crystal	symmetry	case	theory	remark	specific surface energy [J m⁻²]
AlSiCN(10-10)	No. 156	-	r²SCAN	may be polar	2.8
Cr4CoAlB4(001)	No. 25	-	r²SCAN	-	2.1
CuMn3F8(1-11)	No. 1	-	r2SCAN+U	may be polar	0.6
Ti4VNi2Cu(201)	No. 123	-	r²SCAN	-	1.9
ZnMnO2(110)	No. 122	-	r²SCAN	-	1.1
Ni5Zn	P-62m	(11-20) surface	r²SCAN	-	2.0
Ru3B(11-22)	No. 182	-	r²SCAN	-	2.1
NbSi(112)	No. 63	-	r²SCAN	-	1.8